{"formula": "SrLaO4", "sg": "Cm", "case": "+2.25% biaxial strain in the (100) plane", "xc": "DFT-PBEsol", "lowest optical phonon frequency at Γ (imaginary shown as negative) [1/cm]": 98.23}
{"formula": "Al2GeS", "sg": "I-42d", "case": "-1.5% biaxial strain in the (110) plane, other dimensions held", "xc": "DFT-HSE06", "lowest optical phonon frequency at Γ (imaginary shown as negative) [1/cm]": 95.84}
{"formula": "GaCl", "sg": "C2/m", "case": "+1.2% shear strain between [100] and [010]", "xc": "HSE06+D3", "lowest optical phonon frequency at Γ (imaginary shown as negative) [1/cm]": 71.34}
{"formula": "Mo2CuRuNi2Ga2", "sg": "C222", "xc": "DFT-r2SCAN", "lowest optical phonon frequency at Γ (imaginary shown as negative) [1/cm]": 64.67}